{"compound": "amorphous In-Ga-Zn oxide (In:Ga:Zn = 2:1:1)", "system": "O atom (neighbours Zn at 1.95 Å (which has 4 O), In at 2.22 Å (5 O), In at 2.22 Å (6 O), Zn at 2.34 Å (5 O)), defect-free, quenched sample 4, 1 eV broadening, energy scale calibrated to ZnO's measured peak", "method": "r²SCAN with a full core hole", "remark": "not checked against measurements; a learned potential made the glass", "oxygen K-edge photoabsorption cross section at peak 1 of 2 [Mb]": 1.21, "X-ray absorption cross-section σ at the 2nd of 2 O K-edge peaks [Mb]": 0.83}